First-principles data

According to rev-vdW-DF2, the (0001) surface of Rh [R-3m] (19.6 Å film) has a WF of 5.45 eV. Experimentally, Rh (Fm-3m) has a work function of 4.65 eV (mean of literature values, surface cleanliness less certain).
At the DFT-LDA level, a neutral Ni antisite on the Ge site (Ni_{Ge}) in LaNiGeN [P4/nmm, no. 129] (32-atom cell, μ_i = μ_i(pure element)) (remark: doubtful: it includes the strain energy of another functional's geometry) shows a defect formation enthalpy ΔH_f of 1.61 eV.
According to LDA+U, the BaMnWO6 (11-20) surface [P312, no. 149] (film thickness 10.2 Å) has a total magnetic moment per atom of 0.33 μ_B/atom.
According to DFT (PBEsol), an Ag dopant on an Au site (Ag_{Au}) in AuCu2 [I4/mmm, no. 139] (doped with 20% silver) has a density of states within about 0.4 eV of the Fermi energy of 0.288 states/eV per atom.
At the HSE06 hybrid DFT level, AgLiCdSiSe4 [I-4] shows a strong-absorption onset (α = 10 μm⁻¹) of 3.401 eV, an optical reflectance for 589 nm light of 18.46 %, a real part of the complex refractive index at 589 nm of 2.506, an extinction coefficient k at 589 nm of 0.001, a real part of the complex refractive index at 193 nm of 2.211 and an extinction coefficient k at 193 nm of 1.277.
According to DFT (PBEsol), a (010)-cut slab of MnIr5 (ca. 11 Å thick, outermost iridium exchanged for cobalt) has an average distance from each atom to its closest neighbor of 2.520 Å, a height difference Δz between the highest and lowest atoms of 8.845 Å and a nearest-neighbor distance between a substituted site and the rest of the film of 2.453 Å.
According to HSE06 hybrid DFT, SnSi5C6 [C222] has a computed largest eigenvalue gap in the neighborhood of the Fermi level of 2.283 eV and a computed energy gap between occupied and unoccupied states of 2.283 eV.
At the r2SCAN meta-GGA level, the MgCd2Hg2Te5 (010) surface [Imm2, no. 44] (film thickness 9.2 Å) shows an E_vac − E_VBM of 5.43 eV.